DFT results

1. Nb3Ga (space group Pmmn): PET-OMAD-S (machine-learned potential) formation energy -0.09 eV/atom
2. GaIn2AlO6 (space group P-6m2, No. 187): vdW-DF3-opt1 calculated bandgap 1.76 eV
3. Mn2Ge (space group P63/mmc), +1% biaxial strain in the (0001) plane: r²SCAN+SOC total magnetic moment per atom 2.19 μ_B/atom
4. NaLiH6PtO6 (space group P3, No. 143): r²SCAN+D3(BJ) highest Γ-point phonon frequency of the simulation cell 3578 1/cm, mixing energy relative to Li2H6PtO6 and Na2H6PtO6 in the P-3 structure 11.47 meV atom⁻¹
5. Zn5Se3STe (space group Cm, No. 8), under biaxial strain of -1% in the (001) plane: DFT (PBEsol) (remark: without LO-TO splitting) highest optical phonon frequency at Γ 312 1/cm
6. BeZnSe2 (space group Pna21), at 6 GPa: r2SCAN meta-GGA atomic volume 18.4 A^3/atom
7. Bi4Al3In (space group Cm, No. 8): DFT (PBEsol) formation energy 0.10 eV/atom
8. GaAlFe4B4 (space group C2/m, No. 12): HSE06 hybrid DFT total magnetic moment per atom 0.66 μ_B/atom
9. SrCr2C2 (space group I4/mmm), +1% biaxial strain in the (001) plane: N12 DOS near E_F (about ±0.2 eV) 0.894 states/eV per atom, largest single-site spin moment (m_max) 0.000 μB, E_strain 1.941 meV atom⁻¹, average in-plane normal stress (+ tensile, − compressive) 2.688 GPa
10. Bi2SnMg (space group I-42d, No. 122): PET-OMAD-S (machine-learned potential) atomic volume 37.3 A^3/atom
11. NbV4Si4 (space group I4/m, No. 87): DFT (PBEsol) (remark: without LO-TO splitting) highest optical phonon frequency at Γ 476 1/cm
12. SnAu2MgSSe3 (space group Cm, No. 8): ωB97X calculated bandgap 4.91 eV